Simulation summary

* near-interfacial C_i defect in the SiO$_{2}$-on-4H-SiC(11$\bar{2}$0) structure, 2.2 Å into the amorphous SiO2 from interface 1, bonded to 1 O + 1 Si at charge +2, bonded to 1 O + 2 Si at charge -2: HISS (remark: one site in one model; includes a wider rearrangement of the stack; the same calculation in HSE06 missed its lab check) transition level above valence band of 4H-SiC (+1/0) 0.55 eV